Calculations on the dissociation of adsorbed H2O into adsorbed OH and H on O-precovered Ru(0001) (11.8 O atoms per nm²) (supercell area of 1.02 nm²) with rev-vdW-DF2 (remark: this method missed its lab check on clean surfaces' barriers) yield a reverse activation energy relative to the separately adsorbed products of 0.52 eV, a transition-state energy referenced to the vapor-phase reactant of 0.40 eV and a ΔE_TS relative to the clean surface (gas-phase reference for both) of 0.21 eV.